- Cl diffusion along the Σ5 (310)[001] symmetric tilt grain boundary in fcc Cu: RPBE (remark: the same calculation in r2SCAN missed its lab check) energy of substitutional Cl above the most favourable Cl configuration there 0.10 eV, relative energy of the substitutional Cl–vacancy pair on Cu sites, referenced to the most stable Cl state there 0.00 eV, energy penalty for Cl as an interstitial or interstitialcy relative to its most stable state there 0.38 eV
- Cl transport along the Σ11 (113)/[1-10] symmetric tilt grain boundary in face-centred cubic Ag: DFT-PBEsol (remark: the same calculation in r2SCAN missed its lab check) energy of substitutional Cl above the most favourable Cl configuration there 0.00 eV, relative energy of the substitutional Cl–vacancy pair on Ag sites, referenced to the most stable Cl state there 0.41 eV, energy penalty for Cl as an interstitial or interstitialcy relative to its most stable state there 1.38 eV
- Cl diffusion along the coincidence interface of Cu(111) with two sheets of graphene, surface cell ratio 12:13, relative rotation 16.1°, residual graphene strain -1.5% / -1.5%: RPBE+D4 (remark: the same calculation in r2SCAN missed its lab check; an idealized interface) energy of substitutional Cl above the most favourable Cl configuration there 0.00 eV, relative energy of the substitutional Cl–vacancy pair on Cu sites, referenced to the most stable Cl state there 0.54 eV, energy penalty for Cl as an interstitial or interstitialcy relative to its most stable state there 0.54 eV
- diffusion of chlorine along the Σ3 (111)[1-10] symmetrical tilt grain boundary in face-centered cubic rhodium: RPBE (remark: the same calculation in r2SCAN missed its lab check) energy of substitutional Cl above the most favourable Cl configuration there 0.00 eV, relative energy of the substitutional Cl–vacancy pair on Rh sites, referenced to the most stable Cl state there 0.26 eV, energy penalty for Cl as an interstitial or interstitialcy relative to its most stable state there 2.29 eV
- diffusive transport of chlorine along the Ir(111)/TiN(111) coincidence interface (TiN terminated by Ti), 16:13 coincidence cell, rotation angle 13.9°, TiN strained by 0.8% and 0.8%: RPBE (remark: the same calculation in r2SCAN missed its lab check; an idealized interface) energy of substitutional Cl above the most favourable Cl configuration there 0.67 eV, relative energy of the substitutional Cl–vacancy pair on Ir sites, referenced to the most stable Cl state there 0.00 eV, energy penalty for Cl as an interstitial or interstitialcy relative to its most stable state there 2.31 eV